gas-phase dissociation GeCl2(NMe2)2⁻ → GeCl2(NMe2)⁻ + NMe2 | ωB97M-V//ωB97X-D3(BJ) (remark: not checked against measurements) | 0 K dissociation energy 0.82 eV
gas-phase dissociation CH2=C=O⁻ → CH2C⁻ + O, parent molecule: ketene | ωB97M-V//ωB97X-D3(BJ) (remark: not checked against measurements; the ion is at best metastable) | 0 K dissociation energy 6.50 eV
the gas-phase dissociation SnF4(PMe3)⁻ → SnF3(PMe3) + F⁻ | ωB97M-V//ωB97X-D3(BJ) (remark: not checked against measurements) | 0 K dissociation energy 2.86 eV
C₂H₄⁺ formation from gaseous C₂H₅⁺ by neutral loss of H, parent molecule: ethyl radical | ωB97M-V//ωB97X-D3(BJ) (remark: not checked against measurements) | 0 K dissociation energy 3.77 eV
WF⁺ formation from gaseous WSF⁺ by neutral loss of S | ωB97M-V//ωB97X-D3(BJ) (remark: not checked against measurements) | 0 K dissociation energy 5.08 eV
the gas-phase dissociation B(SiH3)⁺ → B + SiH3⁺ | ωB97M-V//ωB97X-D3(BJ) (remark: not checked against measurements) | 0 K dissociation energy 2.33 eV
reaction Hf(SiCl₃)Cl₃⁺(g, rearranged) → Hf(SiCl₃)Cl₂(g) + Cl⁺(g) | ωB97M-V//ωB97X-D3(BJ) (remark: not checked against measurements) | 0 K dissociation energy 9.79 eV
gas-phase dissociation InMe(OtBu)⁺ → InMe⁺ + OtBu | ωB97M-V//ωB97X-D3(BJ) (remark: not checked against measurements) | 0 K dissociation energy 3.04 eV
gas-phase dissociation AlMe3(NCMe)⁻ → AlMe2(NCMe)⁻ + CH3, NCMe: acetonitrile | ωB97M-V//ωB97X-D3(BJ) (remark: not checked against measurements) | 0 K dissociation energy 3.16 eV
gas-phase dissociation InCl2(NEt2)⁺ → InCl2⁺ + NEt2 | ωB97M-V//ωB97X-D3(BJ) (remark: not checked against measurements; the ion is at best metastable) | 0 K dissociation energy 2.73 eV
gas-phase dissociation SiCl3(OtBu)⁻ → SiCl2(OtBu)⁻ + Cl | ωB97M-V//ωB97X-D3(BJ) (remark: not checked against measurements) | 0 K dissociation energy 2.57 eV
gas-phase dissociation SbH2(SMe)⁺ → SbH2⁺ + SMe | ωB97M-V//ωB97X-D3(BJ) (remark: not checked against measurements) | 0 K dissociation energy 2.43 eV
gas-phase dissociation Si(nPr)F3⁺ → SiF3 + nPr⁺ (rearranged) | ωB97M-V//ωB97X-D3(BJ) (remark: not checked against measurements) | 0 K dissociation energy 0.77 eV
gas-phase dissociation SnMeBr⁻ → SnBr⁻ + CH3 | ωB97M-V//ωB97X-D3(BJ) (remark: not checked against measurements) | 0 K dissociation energy 2.23 eV
gas-phase dissociation TiF2(NMe2)⁺ → TiF2⁺ + NMe2 | ωB97M-V//ωB97X-D3(BJ) (remark: not checked against measurements; unsure, as CCSD(T) disagrees) | 0 K dissociation energy 3.84 eV
formation of the H⁺ fragment ion from gaseous AlH(AsH₃)⁺ by neutral loss of Al(AsH₃) | ωB97M-V//ωB97X-D3(BJ) (remark: not checked against measurements) | 0 K dissociation energy 9.44 eV